When electrons in Ba5Nb2O9(O2) [C2/c] is calculated with HSE06 with spin–orbit coupling, the Seebeck coefficient at 600 K (doping 1e+18 per cm³) is -661 μV/K, the Seebeck coefficient at 600 K (doping 1e+19 per cm³) is -462 μV/K, the Seebeck coefficient at 600 K (doping 1e+20 per cm³) is -266 μV/K and the Seebeck coefficient at 600 K (doping 1e+21 per cm³) is -95 μV/K.
We ran HSE06 with spin–orbit coupling on holes in CdO [R3m] and found that its Seebeck coefficient at 600 K (doping 1e+18 per cm³) is 728 μV/K, its Seebeck coefficient at 600 K (doping 1e+19 per cm³) is 530 μV/K, its Seebeck coefficient at 600 K (doping 1e+20 per cm³) is 334 μV/K and its Seebeck coefficient at 600 K (doping 1e+21 per cm³) is 158 μV/K.